4H-carborundum, Sc_{Si} center, 4H polytype, charge 0, spin 1/2, on the quasi-cubic site of Si, about Cs symmetry, nucleus: C with 4 Si at 1.87 to 1.90 Å, 2.82 Å from the atom with the most spin, mean of 2 alike by PBEsol on HSE06 geometries → isotropic ¹³C hyperfine coupling constant 6.11 MHz, dipolar ¹³C hyperfine coupling constant T (A∥ = a_iso + 2T) 6.96 MHz, Voronoi atomic spin population ρ 0.064 electrons
cubic diamond (carbon), In_{C} center, charge 0, spin 1/2, about C3v symmetry, nucleus: C with 3 C at 1.49 to 1.51 Å and 1 In at 1.89 Å, 3.11 Å from the atom with the most spin, mean of 3 alike by HSE → isotropic ¹³C hyperfine coupling constant 2.53 MHz, dipolar ¹³C hyperfine coupling constant T (A∥ = a_iso + 2T) 5.44 MHz, Voronoi atomic spin population ρ 0.040 electrons, s-projected spin magnetization within the atom's PAW sphere 0.001 electrons, p-projected spin magnetization within the atom's PAW sphere 0.027 electrons